Simulation summary

CoNi3Si8 (space group Pm-3m) by r2SCAN -> volume per atom 13 A^3/atom
Sn₄SSeTe₂ (space group P2/m), ε_biax = -1.5% in the (001) plane by PBE -> theoretical energy gap 0.0 eV